First-principles data

With DFT-r2SCAN, we obtain for an erbium atom occupying a titanium lattice site in rutile titanium(IV) oxide (No. 136) a Bader charge on Er for defect charge state q = +1 of 2.23 e and a Bader charge on Er for defect charge state q = -1 of 2.21 e.
With DFT-r2SCAN, we obtain for an erbium atom occupying a hafnium lattice site in tetragonal hafnium(IV) oxide a Bader charge on Er for defect charge state q = -1 of 2.22 e.
With r2SCAN+rVV10, we obtain for an erbium atom occupying a germanium lattice site in rhombohedral germanium(II) telluride a Bader charge on Er for defect charge state q = +1 of 1.73 e.
Calculations on Er on Si's site in β-Si3N4 (P63/m) with DFT-r2SCAN (remark: this charge state isn't settled) yield a Bader charge on Er for defect charge state q = +2 of 2.05 e and a Bader charge on Er for defect charge state q = +1 of 2.03 e.
With r2SCAN+rVV10, we obtain for an erbium atom occupying a molybdenum lattice site in 2H-moly disulfide (remark: this charge state isn't settled) a Bader charge on Er for defect charge state q = -1 of 1.65 e.
Calculations on an erbium atom occupying a germanium lattice site in zinc-blende GeSi with DFT-r2SCAN yield a Bader charge on Er for defect charge state q = +1 of 1.48 e, a Bader charge on Er for defect charge state q = 0 of 1.56 e and a Bader charge on Er for defect charge state q = -1 of 1.57 e.
With DFT-r2SCAN, we obtain for an erbium atom occupying a zirconium lattice site in ferroelectric orthorhombic zirconium(IV) oxide a Bader charge on Er for defect charge state q = +1 of 2.19 e and a Bader charge on Er for defect charge state q = -1 of 2.21 e.